Simulation summary

crystal & space group & case & theory & remark & static dielectric constant \\
\hline
CdCsClBr$_2$ & P2$_1$/m, #11 & - & r2SCAN+D3(BJ)-ATM & - & 7 \\
K$_2$Cs$_2$OAt$_2$ & I4/mmm, #139 & constrained to the Cs$_2$Rb$_2$OAt$_2$ lattice & r2SCAN & - & 10 \\
La$_2$MgSiO$_6$ & I4/m, #87 & under biaxial strain of -1.2% in the (001) plane & r2SCAN & - & 23 \\
WScN$_3$ & R3c, #161 & - & PBEsol & - & 81 \\
ordered Ba$_2$ZnAs$_{0.5}$P$_{1.5}$ & Cm, #8 & - & PBEsol & doubtful & 24 \\
FrBr$_2$ & C2/m, #12 & - & PBEsol & - & 10 \\
ZnCaOS & P6$_3$mc, #186 & -0.75% uniaxial strain parallel to [11-20] & r2SCAN & - & 10 \\
SnCa$_2$Se$_3$ & P-3m1, #164 & - & PBEsol & doubtful & 25 \\
BaGeAs2O8 & C2/m & -1% biaxial strain in the (001) plane & r2SCAN & - & 10 \\
La$_2$Ba$_2$O$_2$S$_3$ & C2/m, #12 & - & PBEsol & - & 16 \\
SnMgNa$_2$Se$_4$ & I-4, #82 & external pressure of 1.5 GPa & PBEsol & - & 11 \\
Cd2HfSnO6 & R3 & +3% biaxial strain in the (0001) plane, other dimensions held & r2SCAN & - & 24 \\
ordered Ga$_{0.75}$In$_{0.25}$N & R3m, #160 & - & r2SCAN & doubtful & 11 \\
PtRb$_2$Se$_2$ & Immm, #71 & - & PBEsol & - & 10 \\
ordered CaS$_{0.25}$Se$_{0.75}$ & Cmmm, #65 & under biaxial strain of -2.4% in the (001) plane & r2SCAN & - & 11 \\
GaAl2BP4 & R3m & +2.4% biaxial strain in the (0001) plane & PBEsol & doubtful & 12 \\
ordered Mg$_{0.5}$Zn$_{0.5}$In$_2$O$_4$ & F-43m, #216 & - & PBEsol & - & 11 \\
ThNa$_2$BrCl$_5$ & Cm, #8 & - & r2SCAN+D3(BJ)-ATM & - & 5 \\
AgAlSiS4 & I-4 & +1% biaxial strain in the (001) plane & r2SCAN & - & 7 \\
NbYO$_4$ & I4$_1$/amd, #141 & - & PBEsol & - & 13 \\
RbK2ReO4 & I-4 & at 5 GPa & r2SCAN & - & 6 \\
ordered Mg$_{0.25}$Cd$_{0.25}$Zn$_{0.5}$Se & P-42m, #111 & - & PBEsol & doubtful & 10 \\
NaYS2 & I41/amd & - & r2SCAN & - & 15 \\
Al$_5$P$_2$AsN$_2$ & I-4m2, #119 & external pressure of 1.5 GPa & LDA & - & 12 \\